DFT results

GaAlI2Br2 (Fmm2) | HSE06 hybrid DFT | computed bandgap energy: 4.16 eV